| compound | symmetry | theory | remark | electron-phonon resistivity at 300 K [μΩ cm] | measured |
|---|---|---|---|---|---|
| LaAuAl3 | I4mm, tetragonal | GGA-PBEsol | - | 14 | - |
| Zn2Ga | P-3m1, trigonal | GGA-PBEsol | - | 7 | - |
| WC-type NbN | - | GGA-PBEsol | doubtful | 31 | NbN (phase not stated): resistivity 58 μΩ cm |
| YZr2 | R-3m, rhombohedral | r²SCAN | - | 114 | - |